[r2SCAN meta-GGA] InAlBP3 in P3m1 (remark: without LO-TO splitting): highest-frequency Γ mode without LO–TO splitting = 711 cm-1
[DFT (PBEsol)] CsRbLiSb in P21/m: atomic volume = 39.7 Å³ per atom